Calculated properties

| compound | space group | case | method | net spin moment [μB per atom] |
|---|---|---|---|---|
| Pd3Fe7 | C2/m | spins ferromagnetic | DFT-LDA | 2.0 |
| Pt$_4$CoAl$_5$ intermetallic | P4/mmm | - | r²SCAN | 0.1 |